Calculated properties

When a free-standing (100) slab of nonpolar orthorhombic (Pbcn) Hf₀.₅Zr₀.₅O₂ with 6 cation layers (indexed on a 4.9 × 5.7 × 5.2 Å cell, Hf and Zr in alternate planes, with 1 H2O taken up on each face per 30 Å² cell) is calculated with r²SCAN+rVV10 (remark: not checked against measurements), the tensile surface stress along the 5.21 Å in-plane lattice vector (compression negative) is 1.24 N/m, the diagonal component of the surface stress tensor perpendicular to the 5.21 Å lattice vector (tension taken as positive) is 2.17 N/m and the shear surface stress along the 5.21 Å cell edge (absolute value) is 0.93 N/m.

We ran r²SCAN+rVV10 on an unsupported (201) nanosheet comprising 12 cationic layers of antipolar Pbca-HfO₂ (indexed on a 10.0 × 5.2 × 5.0 Å cell, bare) (remark: not checked against measurements) and found that its tensile surface stress along the 5.21 Å in-plane lattice vector (compression negative) is -1.10 N/m, its diagonal component of the surface stress tensor perpendicular to the 5.21 Å lattice vector (tension taken as positive) is 7.75 N/m and its shear surface stress along the 5.21 Å cell edge (absolute value) is 0.00 N/m.